Calculated properties

According to DFT-r2SCAN, the point defect $\mathrm{Si_{F}}$ in alpha-AlF$_3$ [R$\bar{3}$c] has a nearest-neighbour distance d$_{NN}$ of Si (neighbour: F), charge +3 of 1.65 angstrom, a displacement of Si from the lattice site in charge state +3 of 1.04 angstrom, a nearest-neighbour distance d$_{NN}$ of Si (neighbour: F), charge +2 of 1.69 angstrom, a displacement of Si from the lattice site in charge state +2 of 1.04 angstrom, a nearest-neighbour distance d$_{NN}$ of Si (neighbour: F), charge +1 of 1.75 angstrom and a displacement of Si from the lattice site in charge state +1 of 0.94 angstrom.
At the DFT-r2SCAN level, the point defect $\mathrm{Si_{Ca}}$ in fluorite CaF$_2$ (remark: this charge state isn't settled) shows a nearest-neighbour distance d$_{NN}$ of Si (neighbour: F), charge -3 of 2.19 angstrom, a displacement of Si from the lattice site in charge state -3 of 1.13 angstrom, a nearest-neighbour distance d$_{NN}$ of Si (neighbour: F), charge -4 of 2.31 angstrom and a displacement of Si from the lattice site in charge state -4 of 1.19 angstrom.